GW (G0W0 from r2SCAN) predicts that AgCdPO4 (space group I-4) (on the lattice of NaCdPO4) has a computed minimum vertical band gap of 4.394 eV.
DFT-PBEsol predicts that Cd₂SiO₄ (space group Fddd) has a lowest zone-centre optic mode frequency (negative when imaginary) of 69.78 cm-1, an average lattice thermal conductivity at 300 K of 3.240 W/mK and an average lattice thermal conductivity of the isotopically pure crystal at 300 K of 3.258 W/mK.
DFT (r2SCAN) predicts that LiAgZnBr4 (space group I-4) has an atomic volume of 28 Å3/atom.
DFT (r2SCAN) predicts that Si2N2O (space group Cmc21) (-0.8% biaxial strain in the (100) plane) (remark: without LO-TO splitting) has a highest optical phonon frequency at Γ of 1079 cm-1.
DFT (r2SCAN) gives Na₂LiAgAu₂C₆ (space group C2) (remark: doubtful: two programs disagree under PBEsol) a mean nearest-neighbour (NN) distance of gold for a coordination number of 2 of 1.980 Å.
DFT-PBEsol predicts that Mo₃Zn (space group Pm3̄n) has a formation enthalpy of 0.0 eV atom⁻¹.
hybrid DFT (HSE06) predicts that ZnAl₂GeN₄ (space group Pm) (on the lattice of ZnAl2SnN4) has a lowest zone-centre optic mode frequency (negative when imaginary) of 149.5 cm-1.
hybrid DFT (HSE06) gives HfZr₂ (space group P6/mmm) a formation enthalpy of 0.0 eV atom⁻¹.
DFT-PBEsol predicts that CaIrCoSi₂ (space group I4̄m2) has a ρλ perpendicular to the c-axis of 18.50 10⁻¹⁶ Ω m², a ρλ along the c-axis of 12.24 10⁻¹⁶ Ω m², a Hill-averaged Poisson ratio of 0.237, a polycrystalline longitudinal elastic wave velocity v_l of 5.880 km s⁻¹, a transverse elastic wave velocity in the polycrystal of 3.454 km s⁻¹ and an elastic Debye temperature θ_D of 456.7 K.
HSEsol gives SrLu₂Se₄ (space group Fd3̄m) a computed minimum vertical band gap of 3.217 eV.
AM05 predicts that L10 TaIr has a lowest zone-centre optic mode frequency (negative when imaginary) of 128.7 cm-1.
DFT (r2SCAN) predicts that RuSn₂ (space group I4/mcm) (+1.6% biaxial strain in the (100) plane) (remark: without LO-TO splitting) has a highest optical phonon frequency at Γ of 216 cm-1.
DFT (r2SCAN) predicts that ordered Ga₀.₂₅Al₀.₇₅N (space group P4̄m2) (-3.6% biaxial strain in the (001) plane, other dimensions held) has a mean distance to the closest neighbouring atom of 1.852 Å, a smallest first-neighbour distance of aluminum of 1.842 Å and a d_max from Al to its first coordination shell of 1.850 Å.
DFT (r2SCAN) predicts that Ca₃SiO (space group Imma) (-3.6% uniaxial strain along [010]) (remark: without LO-TO splitting) has a highest optical phonon frequency at Γ of 463 cm-1.
DFT-PBEsol gives TaTiVN3 (space group P-6) (remark: without LO-TO splitting) a highest optical phonon frequency at Γ of 713 cm-1.
DFT-PBEsol predicts that TiO₂ (space group Pna2₁) (+2% uniaxial strain along [010], other dimensions held) has a lowest zone-centre optic mode frequency (negative when imaginary) of 56.75 cm-1, a mean high-frequency relative permittivity of 3.225 and an orientationally averaged refractive index in the long-wavelength limit of 1.796. Experimentally, unstrained TiO2 (anatase, I41/amd) has a refractive index of 2.49. Experimentally, unstrained TiO2 (rutile, P42/mnm) has an electronic permittivity of 7.33 (low temperature).
DFT (r2SCAN) gives Cs₄TlBr₅ (space group I4) (+1% biaxial strain in the (001) plane, other dimensions held) an energy difference ΔE with respect to the unstrained lattice of 0.946 meV/atom and a mean biaxial stress (tension positive) of 0.317 GPa.
SG4 gives KCdSbBrCl₅ (space group P1) a computed bandgap energy of 3.3 eV.
DFT (LDA) gives MgZr₃ (space group Pmmn) (remark: doubtful: it includes the strain energy of another functional's geometry) a formation enthalpy of 0.1 eV atom⁻¹.
DFT-PBEsol predicts that Sb4S5Te (space group C2/m) has an elastic Debye temperature θ_D of 164.9 K.
MACE-MPA-0 (machine-learned potential) gives WCu₃Al₄ (space group Cmmm) a formation enthalpy of -0.1 eV atom⁻¹.
DFT-PBEsol gives HgBe₂SSe₂ (space group P3m1) a lowest zone-centre optic mode frequency (negative when imaginary) of 31.12 cm-1.
DFT (r2SCAN) predicts that NaPbIrH₆ (space group P3m1) has a computed minimum vertical band gap of 2.753 eV.
PBEsol+D3 predicts that CsH₂I (space group Pmmn) has a formation enthalpy of -0.9 eV atom⁻¹.
DFT (r2SCAN) predicts that Cs₂PtP₂ (space group Cmcm) has a formation enthalpy of -0.7 eV atom⁻¹.
hybrid DFT (HSE06) predicts that LaPtCu4 (space group P-6m2) has a D(E) averaged from about 0.2 eV below to about 0.2 eV above E_F of 0.368 states/eV per atom.
DFT-PBEsol gives SrNi₂In₂ (space group I4/mmm) a lowest zone-centre optic mode frequency (negative when imaginary) of 99.60 cm-1, a phonon-limited in-plane resistivity ρ_ab at 300 K of 11.58 μΩ-cm, a c-axis ρ_e-ph at 300 K of 13.76 μΩ-cm, a total EPC strength λ of 0.291 and an electron mean free path λ (300 K) of 9.753 nm.
PET-OMat-S (machine-learned potential) gives NbW (space group Fd-3m) a formation enthalpy of 0.0 eV atom⁻¹.
MACE-MPA-0 (machine-learned potential) gives TiNi₂Pb (space group Fm3̄m) a Voigt–Reuss–Hill shear modulus of 24.82 GPa, a Young's modulus (Voigt–Reuss–Hill average) of 70.15 GPa, a stiffness matrix element C11 of 144.9 GPa, a stiffness matrix element C12 of 130.0 GPa, a stiffness matrix element C44 of 52.20 GPa and a Hill-averaged Poisson ratio of 0.413.
PET-MAD-S 1.6 (machine-learned potential) predicts that Hf₂NbAu (space group P4/mmm) has a lowest zone-centre optic mode frequency (negative when imaginary) of 93.66 cm-1.
DFT-PBEsol predicts that K2PtF6 (space group Fm-3m) has a bulk modulus of 20 GPa.
DFT (r2SCAN) gives NaKS (space group F-43m) an electron band mass of 0.35 m₀.